Calculated properties

| crystal | space group | functional | result |
|---|---|---|---|
| GeTcO4 | Cmmm, No. 65 | DFT (r2SCAN) | theoretical density 6.35 g/cm^3; energy relative to competing phases 29 meV per atom; atomisation energy per atom 5.30 eV per atom |
| MnCo2Sn3 | Cmmm, No. 65 | DFT (r2SCAN) | theoretical density 8.19 g/cm^3; energy relative to competing phases 83 meV per atom; atomisation energy per atom 3.75 eV per atom; DOS(E_F) 0.32 per eV per atom |
| Ba2O(O2) | C2/m, No. 12 | DFT (r2SCAN) | theoretical density 5.77 g/cm^3; energy relative to competing phases 3 meV per atom; atomisation energy per atom 4.87 eV per atom |
| MgMoF8 | P-1, No. 2 | r2SCAN+rVV10 | computed bandgap energy 3.91 eV |
| Mg2MnNi2Ga | C2, No. 5 | DFT (r2SCAN) | B_0 94 GPa |
| Y2SiI2 | P-3m1, No. 164 | hybrid DFT (HSE06) | computed bandgap energy 0.50 eV |
| Ca4Ti3VN8 | P4mm | DFT (r2SCAN) | maximum on-site magnetic moment 0.58 μB; net magnetization 0.00 T; energy by which FM order is favored over the best competing order -51 meV per magnetic atom |
| Sn3SiO5 | P21, No. 4 | r2SCAN+rVV10 | theoretical density 5.32 g/cm^3; energy relative to competing phases 127 meV per atom; atomisation energy per atom 5.14 eV per atom |
| TiW4Ir3 | P-6m2, No. 187 | DFT (r2SCAN) | cell volume per atom 15.1 Å^3/atom |
| Sr2AlS3 | C2/m, No. 12 | DFT (r2SCAN) | theoretical density 3.05 g/cm^3; energy relative to competing phases 106 meV per atom; atomisation energy per atom 4.60 eV per atom |
| BaThZr2ON4 | P4/mmm, No. 123 | hybrid DFT (HSE06) | computed bandgap energy 1.19 eV |
| Cr2CoNi2Be20Al5 | I-4m2, No. 119 | DFT (r2SCAN) | theoretical density 3.58 g/cm^3; energy relative to competing phases 4 meV per atom; atomisation energy per atom 4.07 eV per atom; DOS(E_F) 0.19 per eV per atom |